Relaxed structures from a DFT study of C on B's site next to O on N's site in BN (F-43m)

They can include metastable forms, forms that only their symmetry keeps from distorting, and reference structures, such as a clean host or a free molecule. Many lattices were held, and may come from another functional. Learned potentials proposed many of the starting structures, and made any amorphous part.

A supercell with the defect (47 B, 1 C, 47 N and 1 O atoms, charge +1, net moment 1 μB), relaxed in r2SCAN:
96
Lattice="7.2196 -3.6098 3.6098 7.2196 -1.8049 -5.4147 0 9.0245 -1.8049" pbc="T T T"
N 6.317 6.317 -6.307
B 7.214 -1.794 -5.406
B 7.222 1.81 -5.419
B 9.036 3.627 -5.414
B 7.217 5.421 -5.409
B 10.812 5.406 -5.413
B 5.413 7.224 -5.411
N 8.125 -0.9 -4.511
N 6.319 0.906 -4.516
N 9.933 0.895 -4.505
N 8.136 2.712 -4.525
N 11.746 2.697 -4.495
N 6.309 4.515 -4.503
N 9.931 4.511 -4.512
N 4.493 6.318 -4.494
B 9.02 -1.803 -3.609
B 7.219 0.002 -3.612
B 10.831 -0.007 -3.602
B 5.414 1.804 -3.611
B 9.028 1.805 -3.61
B 12.639 1.797 -3.594
B 7.223 3.612 -3.613
B 10.834 3.607 -3.602
B 5.413 5.432 -3.599
B 9.023 5.42 -3.61
B 3.591 7.26 -3.65
O 2.569 6.453 -2.844
N 8.124 -2.707 -2.708
N 11.73 -2.717 -2.716
N 6.317 -0.903 -2.706
N 9.928 -0.904 -2.706
N 13.538 -0.903 -2.707
N 4.514 0.901 -2.708
N 8.125 0.902 -2.71
N 11.732 0.9 -2.698
N 2.711 2.707 -2.706
N 6.324 2.7 -2.713
N 9.928 2.708 -2.707
N 8.122 4.515 -2.713
N 6.317 6.316 -2.706
N 4.522 4.502 -2.648
B 12.634 -3.608 -1.804
B 7.22 -1.801 -1.808
B 10.824 -1.803 -1.806
B 5.412 -0.004 -1.809
B 9.02 0 -1.806
B 12.63 0.001 -1.801
B 3.615 1.797 -1.802
B 7.214 1.797 -1.816
B 10.826 1.806 -1.803
B 1.816 3.609 -1.822
B 5.449 3.573 -1.784
B 9.018 3.615 -1.819
B 7.225 5.413 -1.803
B 1.763 7.26 -1.816
C 3.808 5.217 -1.607
N 11.734 -4.512 -0.901
N 9.928 -2.702 -0.908
N 4.493 -0.921 -0.903
N 8.124 -0.902 -0.903
N 11.73 -0.894 -0.893
N 2.709 0.902 -0.903
N 6.317 0.892 -0.902
N 9.926 0.919 -0.886
N 0.916 2.72 -0.907
N 4.526 2.69 -0.892
N 8.104 2.706 -0.923
N 2.771 4.504 -0.894
N 6.33 4.504 -0.894
N 9.922 4.533 -0.924
N 0.918 6.317 -0.916
N 4.522 6.258 -0.893
B 10.827 -3.598 -0.011
B 5.413 -1.815 -0.017
B 9.023 -1.805 -0.005
B 3.606 -0.002 -0.001
B 7.217 -0.005 -0.006
B 10.812 -0.002 0.01
B 1.808 1.806 0
B 5.419 1.79 0.008
B 8.983 1.815 -0.041
B 3.636 3.573 0.037
B 7.215 3.608 0.003
B 5.45 5.395 0.038
N 8.122 -2.702 0.899
N 2.707 -0.919 0.886
N 6.31 -0.912 0.9
N 4.512 0.893 0.905
N 8.138 0.917 0.902
N 6.321 2.702 0.908
N 8.104 4.532 0.904
B 9.018 -3.595 1.8
B 7.223 -1.801 1.803
B 5.411 -0.004 1.804
B 7.218 1.804 1.806
N 6.324 -2.702 2.715

A supercell with the defect (47 B, 1 C, 47 N and 1 O atoms, charge +1, net moment 1 μB), relaxed in HSE06:
96
Lattice="7.2196 -3.6098 3.6098 7.2196 -1.8049 -5.4147 0 9.0245 -1.8049" pbc="T T T"
N 6.317 6.317 -6.307
B 7.214 -1.794 -5.406
B 7.222 1.809 -5.419
B 9.037 3.626 -5.414
B 7.218 5.421 -5.409
B 10.813 5.405 -5.413
B 5.412 7.223 -5.41
N 8.125 -0.9 -4.511
N 6.319 0.906 -4.516
N 9.933 0.894 -4.504
N 8.136 2.711 -4.525
N 11.746 2.697 -4.495
N 6.309 4.514 -4.503
N 9.931 4.511 -4.512
N 4.493 6.318 -4.494
B 9.021 -1.804 -3.61
B 7.219 0.002 -3.611
B 10.831 -0.007 -3.602
B 5.414 1.804 -3.611
B 9.028 1.805 -3.61
B 12.639 1.797 -3.594
B 7.223 3.612 -3.614
B 10.834 3.607 -3.602
B 5.413 5.431 -3.598
B 9.023 5.42 -3.61
B 3.589 7.259 -3.649
O 2.566 6.456 -2.847
N 8.124 -2.707 -2.708
N 11.73 -2.717 -2.716
N 6.316 -0.904 -2.706
N 9.928 -0.904 -2.706
N 13.538 -0.903 -2.707
N 4.514 0.901 -2.708
N 8.125 0.902 -2.71
N 11.732 0.9 -2.699
N 2.711 2.707 -2.706
N 6.324 2.699 -2.713
N 9.928 2.708 -2.707
N 8.122 4.515 -2.714
N 6.317 6.316 -2.706
N 4.521 4.503 -2.646
B 12.634 -3.608 -1.804
B 7.221 -1.802 -1.808
B 10.824 -1.803 -1.806
B 5.412 -0.005 -1.808
B 9.021 0 -1.806
B 12.631 0.001 -1.801
B 3.615 1.797 -1.802
B 7.214 1.797 -1.816
B 10.826 1.806 -1.803
B 1.817 3.61 -1.821
B 5.449 3.573 -1.784
B 9.018 3.616 -1.819
B 7.225 5.414 -1.804
B 1.764 7.26 -1.819
C 3.812 5.214 -1.603
N 11.734 -4.512 -0.901
N 9.928 -2.702 -0.908
N 4.493 -0.921 -0.903
N 8.124 -0.901 -0.903
N 11.73 -0.894 -0.893
N 2.708 0.902 -0.903
N 6.317 0.892 -0.902
N 9.926 0.919 -0.886
N 0.917 2.72 -0.907
N 4.526 2.69 -0.892
N 8.103 2.707 -0.924
N 2.773 4.504 -0.894
N 6.33 4.505 -0.895
N 9.921 4.534 -0.925
N 0.918 6.317 -0.917
N 4.521 6.256 -0.894
B 10.827 -3.598 -0.011
B 5.413 -1.816 -0.016
B 9.023 -1.804 -0.005
B 3.606 -0.001 -0.001
B 7.218 -0.005 -0.005
B 10.813 -0.001 0.01
B 1.808 1.806 0
B 5.42 1.79 0.008
B 8.983 1.818 -0.04
B 3.636 3.573 0.037
B 7.215 3.608 0.002
B 5.45 5.394 0.038
N 8.122 -2.701 0.899
N 2.707 -0.919 0.885
N 6.309 -0.912 0.9
N 4.512 0.894 0.905
N 8.137 0.917 0.902
N 6.321 2.702 0.908
N 8.104 4.533 0.903
B 9.018 -3.595 1.799
B 7.223 -1.801 1.803
B 5.411 -0.004 1.805
B 7.218 1.804 1.806
N 6.324 -2.702 2.716

A supercell with the defect (47 B, 1 C, 47 N and 1 O atoms, charge +1, net moment 1 μB), relaxed in PBEsol:
96
Lattice="7.2196 -3.6098 3.6098 7.2196 -1.8049 -5.4147 0 9.0245 -1.8049" pbc="T T T"
N 6.317 6.317 -6.308
B 7.214 -1.794 -5.406
B 7.222 1.809 -5.419
B 9.036 3.626 -5.415
B 7.217 5.42 -5.409
B 10.814 5.406 -5.414
B 5.412 7.223 -5.41
N 8.125 -0.9 -4.511
N 6.319 0.906 -4.516
N 9.933 0.895 -4.505
N 8.136 2.711 -4.525
N 11.745 2.698 -4.495
N 6.309 4.514 -4.503
N 9.931 4.511 -4.512
N 4.493 6.318 -4.495
B 9.02 -1.804 -3.61
B 7.219 0.002 -3.611
B 10.831 -0.007 -3.603
B 5.414 1.804 -3.611
B 9.027 1.805 -3.61
B 12.639 1.798 -3.595
B 7.223 3.612 -3.614
B 10.834 3.607 -3.602
B 5.413 5.43 -3.599
B 9.023 5.419 -3.61
B 3.593 7.259 -3.649
O 2.575 6.447 -2.837
N 8.124 -2.707 -2.708
N 11.73 -2.717 -2.716
N 6.317 -0.904 -2.706
N 9.928 -0.904 -2.706
N 13.538 -0.903 -2.707
N 4.514 0.901 -2.708
N 8.125 0.901 -2.71
N 11.732 0.9 -2.699
N 2.711 2.707 -2.706
N 6.325 2.7 -2.714
N 9.928 2.708 -2.707
N 8.122 4.515 -2.713
N 6.317 6.316 -2.706
N 4.519 4.505 -2.649
B 12.634 -3.608 -1.803
B 7.22 -1.802 -1.808
B 10.825 -1.803 -1.806
B 5.412 -0.004 -1.808
B 9.02 0 -1.806
B 12.631 0.001 -1.801
B 3.614 1.797 -1.802
B 7.214 1.796 -1.816
B 10.826 1.806 -1.804
B 1.816 3.611 -1.82
B 5.448 3.574 -1.784
B 9.018 3.615 -1.819
B 7.225 5.414 -1.804
B 1.764 7.26 -1.814
C 3.811 5.215 -1.605
N 11.734 -4.512 -0.901
N 9.928 -2.702 -0.908
N 4.493 -0.92 -0.903
N 8.124 -0.902 -0.903
N 11.73 -0.894 -0.893
N 2.708 0.902 -0.903
N 6.317 0.893 -0.902
N 9.926 0.918 -0.887
N 0.917 2.72 -0.906
N 4.525 2.69 -0.893
N 8.104 2.707 -0.922
N 2.77 4.508 -0.897
N 6.33 4.505 -0.895
N 9.921 4.533 -0.923
N 0.917 6.317 -0.916
N 4.519 6.259 -0.896
B 10.828 -3.599 -0.011
B 5.413 -1.815 -0.015
B 9.023 -1.804 -0.004
B 3.606 -0.001 -0.001
B 7.217 -0.005 -0.005
B 10.814 -0.001 0.009
B 1.808 1.806 0
B 5.419 1.79 0.008
B 8.983 1.814 -0.04
B 3.636 3.575 0.036
B 7.215 3.608 0.002
B 5.448 5.394 0.036
N 8.122 -2.702 0.899
N 2.707 -0.918 0.886
N 6.31 -0.912 0.9
N 4.512 0.894 0.905
N 8.137 0.916 0.902
N 6.321 2.702 0.907
N 8.105 4.532 0.903
B 9.018 -3.596 1.8
B 7.223 -1.801 1.803
B 5.411 -0.004 1.805
B 7.218 1.804 1.806
N 6.325 -2.701 2.715

A supercell with the defect (47 B, 1 C, 47 N and 1 O atoms, charge +1, net moment 1 μB), relaxed in RPBE:
96
Lattice="7.2196 -3.6098 3.6098 7.2196 -1.8049 -5.4147 0 9.0245 -1.8049" pbc="T T T"
N 6.317 6.317 -6.308
B 7.214 -1.794 -5.406
B 7.222 1.809 -5.419
B 9.035 3.626 -5.414
B 7.217 5.42 -5.409
B 10.814 5.406 -5.413
B 5.412 7.223 -5.41
N 8.125 -0.9 -4.511
N 6.319 0.906 -4.516
N 9.933 0.895 -4.505
N 8.136 2.711 -4.525
N 11.745 2.698 -4.495
N 6.309 4.514 -4.503
N 9.931 4.511 -4.512
N 4.494 6.318 -4.495
B 9.02 -1.803 -3.609
B 7.219 0.002 -3.611
B 10.831 -0.007 -3.602
B 5.414 1.804 -3.612
B 9.027 1.805 -3.61
B 12.639 1.797 -3.595
B 7.223 3.612 -3.614
B 10.834 3.607 -3.602
B 5.413 5.43 -3.6
B 9.023 5.42 -3.61
B 3.594 7.26 -3.65
O 2.576 6.446 -2.837
N 8.124 -2.707 -2.708
N 11.73 -2.717 -2.716
N 6.317 -0.904 -2.706
N 9.928 -0.904 -2.706
N 13.538 -0.903 -2.707
N 4.514 0.901 -2.708
N 8.125 0.901 -2.71
N 11.732 0.9 -2.699
N 2.711 2.707 -2.706
N 6.324 2.7 -2.714
N 9.928 2.708 -2.707
N 4.521 4.504 -2.651
N 8.122 4.515 -2.713
N 6.317 6.316 -2.706
B 12.634 -3.608 -1.803
B 7.221 -1.802 -1.808
B 10.825 -1.803 -1.806
B 5.412 -0.004 -1.808
B 9.021 0 -1.806
B 12.631 0.001 -1.801
B 3.614 1.797 -1.802
B 7.214 1.796 -1.816
B 10.826 1.806 -1.804
B 1.816 3.61 -1.821
B 5.448 3.574 -1.784
B 9.018 3.615 -1.819
B 7.225 5.414 -1.804
B 1.763 7.26 -1.814
C 3.81 5.216 -1.605
N 11.734 -4.512 -0.901
N 9.928 -2.702 -0.908
N 4.494 -0.92 -0.903
N 8.124 -0.902 -0.903
N 11.73 -0.894 -0.893
N 2.708 0.902 -0.903
N 6.317 0.893 -0.902
N 9.926 0.918 -0.887
N 0.916 2.72 -0.906
N 4.525 2.69 -0.893
N 8.104 2.707 -0.923
N 2.768 4.506 -0.895
N 6.33 4.505 -0.895
N 9.921 4.533 -0.924
N 0.917 6.317 -0.916
N 4.521 6.261 -0.894
B 10.828 -3.599 -0.011
B 5.413 -1.814 -0.015
B 9.023 -1.804 -0.004
B 3.606 -0.001 -0.001
B 7.217 -0.005 -0.005
B 10.814 -0.001 0.009
B 1.808 1.806 0
B 5.419 1.79 0.008
B 8.982 1.813 -0.041
B 3.636 3.574 0.036
B 7.215 3.608 0.002
B 5.449 5.395 0.037
N 8.122 -2.702 0.899
N 2.707 -0.918 0.887
N 6.31 -0.912 0.9
N 4.512 0.894 0.905
N 8.137 0.916 0.902
N 6.321 2.702 0.908
N 8.104 4.532 0.903
B 9.018 -3.596 1.8
B 7.223 -1.801 1.803
B 5.411 -0.004 1.805
B 7.218 1.804 1.806
N 6.325 -2.701 2.716
